Computed values

Compound	Space group	System	Method	Remark	Result
4H-silicon carbide	P63mc	pair made of a Si vacancy defect and a P substitutional on Si (Vac_Si–P_Si), hexagonal and quasi-cubic Si sites, net spin 3 μB at charge 0 and 2 μB at charge -1, metastable configuration at charge 0	HISS	from an extrapolated curve; such barriers missed their lab check, and real ones can be far lower	classical thermal barrier for hole capture from the 1D configuration-coordinate model, starting charge state -1 2.11 eV
monoclinic hafnia	P21/c	pair made of a H interstitial defect and a Ta substitutional on Hf (H_i–Ta_Hf), μ_tot(q = 0) = 0 μB, μ_tot(q = -1) = 1 μB	HISS	from an extrapolated curve; such barriers missed their lab check, and real ones can be far lower	electron capture barrier Eb (classical, CCD, initial charge state q = 0) 0.00 eV